With r²SCAN, we obtain for neutral Sn on the Ge site (site 3 of 9) in SnGe9 (R3m) (30-atom cell, Sn-rich growth conditions) (remark: doubtful: it includes the strain energy of another functional's geometry) a defect formation energy of 0.21 eV. With GGA-PBE, we obtain for a neutral vacancy on the Ta sublattice in VTaC2 (R-3m) (28-atom supercell, referenced to the pure elements) a defect formation energy of 4.18 eV. Calculations on a neutral vacancy on the Bi sublattice in RbBiTe2 (P63/mmc) (32-atom supercell, referenced to the pure elements) with GGA-PBEsol (remark: doubtful) yield a defect formation energy of 3.87 eV. Calculations on neutral Ga on the In site in CuAu-ordered InGaSb2 (P-4m2) (32-atom supercell, referenced to the pure elements) with PET-OMAD-S (machine-learned potential) yield a defect formation energy of -0.10 eV. With r²SCAN, we obtain for neutral Te on the Pb site (site 2 of 4) in Pb4CdSTe4 (Cm) (30-atom supercell, referenced to the pure elements) a defect formation energy of 2.02 eV. Calculations on a neutral H interstitial in SnSi7C8 (F-43m) (32-atom cell, from the pure elements) with MACE-MPA-0 (machine-learned potential) yield a defect formation energy of 1.75 eV. Calculations on a neutral vacancy on the O sublattice (next to 1 Mg and 3 Zn) in MgZnO2 (R3m) (28-atom supercell, referenced to the pure elements) with GGA-PBEsol yield a defect formation energy of 4.29 eV. With GGA-PBEsol, we obtain for a neutral Ba vacancy in BaPtSi3 (I4mm) (25-atom cell, from the pure elements) a defect formation energy of 3.66 eV. With SevenNet-l3i5 (machine-learned potential), we obtain for neutral Zn on the Ag site (next to 10 Ag and 2 Zn) in ZnAg3 (Cmmm) (32-atom cell, Zn-rich growth conditions) a defect formation energy of -0.18 eV. Calculations on a neutral H interstitial defect in ZnS (Imm2) (32-atom supercell at +0.75% equibiaxial strain parallel to (110), Zn-rich growth conditions) with MACE-MPA-0 (machine-learned potential) yield a defect formation energy of 1.19 eV. With PET-OMat-S (machine-learned potential), we obtain for a neutral native C interstitial in Zr2CN (P4/mmm) (32-atom supercell, referenced to the pure elements) a defect formation energy of 4.42 eV. Calculations on a neutral native N interstitial in Al3NO3 (R-3m) (28-atom supercell, referenced to the pure elements) with SevenNet-0+D3(BJ) (machine-learned potential) yield a defect formation energy of 4.05 eV. With LDA, we obtain for a neutral Cu interstitial defect in WMoSTe3 (P3m1) (24-atom supercell, referenced to the pure elements) (remark: doubtful: it includes the strain energy of another functional's geometry) a defect formation energy of 0.91 eV. Calculations on a neutral vacancy on the Cd sublattice in CdZnO2 (P3m1) (36-atom supercell, referenced to the pure elements) with PBEsol+D3(BJ) (remark: doubtful: it includes the strain energy of another functional's geometry) yield a defect formation energy of 5.12 eV. With GGA-PBEsol, we obtain for neutral P on the Ga site in GaBP2 (P3m1) (36-atom supercell, referenced to the pure elements) a defect formation energy of 1.54 eV. With r²SCAN, we obtain for neutral In on the As site in In3P2As (Pmm2) (24-atom supercell, referenced to the pure elements) a defect formation energy of 2.48 eV. Calculations on a neutral native Zn interstitial in Cd2Zn3S5 (Cm) (30-atom supercell, referenced to the pure elements) with GGA-PBEsol yield a defect formation energy of 2.45 eV. Calculations on a neutral vacancy on the Si sublattice (site 7 of 8) in GeSi4 (Cm) (30-atom cell, Si-rich growth conditions) with GGA-PBE yield a defect formation energy of 3.65 eV. Calculations on a neutral Ta vacancy (site 2 of 2) in Hf2Ta3C5 (C2/m) (30-atom cell, from the pure elements) with GGA-PBE yield a defect formation energy of 4.51 eV. With PET-OMat-S (machine-learned potential), we obtain for a neutral vacancy on the Sn sublattice in SiSn (F-43m) (32-atom cell, Sn-rich growth conditions) a defect formation energy of 3.19 eV. Calculations on a neutral C interstitial in Cu2Al3 (P-3m1) (30-atom cell, Al-rich) with GGA-PBE yield a defect formation energy of 2.08 eV. With GGA-PBEsol, we obtain for neutral Al on the In site (site 1 of 3) in InAlSb2 (P3m1) (36-atom supercell, referenced to the pure elements) (remark: doubtful) a defect formation energy of -0.14 eV. With GGA-PBE, we obtain for a neutral vacancy on the P sublattice in WP (P-6m2) (36-atom cell, W-rich growth conditions) a defect formation energy of 1.83 eV. With GGA-PBE, we obtain for neutral As on the In site (next to 3 As and 1 Sb) in In2Ga2SbAs3 (R3m) (32-atom supercell, referenced to the pure elements) a defect formation energy of 1.38 eV. With r²SCAN, we obtain for a neutral vacancy on the Nb sublattice (site 5 of 5) in Nb7MoN8 (Pmm2) (32-atom supercell, referenced to the pure elements) a defect formation energy of 2.50 eV. Calculations on a neutral N interstitial in GaAl2N3 (P-3m1) (24-atom cell, from the pure elements) with r²SCAN yield a defect formation energy of 5.38 eV. Calculations on neutral Nb on the Ta site in HfTa2NbC4 (I4/mmm) (32-atom supercell, referenced to the pure elements) with GGA-PBEsol yield a defect formation energy of 0.08 eV. Calculations on a neutral Ca vacancy in CaGa2S4 (Cccm) (28-atom cell, from the pure elements) with GGA-PBEsol yield a defect formation energy of 7.29 eV. With GGA-PBEsol, we obtain for a neutral P vacancy in In4PAs2Sb (R3m) (32-atom cell, from the pure elements) a defect formation energy of 2.01 eV. Calculations on a neutral H interstitial in rutile TiO2 (P42/mnm) (24-atom cell, O-rich) with r²SCAN (remark: doubtful: it includes the strain energy of another functional's geometry) yield a defect formation energy of 0.50 eV. With GGA-PBEsol, we obtain for a neutral Ti vacancy in C49 TiSi2 (Cmcm) (30-atom cell, Si-rich) a defect formation energy of 0.99 eV. With vdW-DF-cx, we obtain for a neutral F interstitial in K2GeF6 (P-3) (27-atom cell, from the pure elements) (remark: doubtful: it includes the strain energy of another functional's geometry) a defect formation energy of 1.06 eV.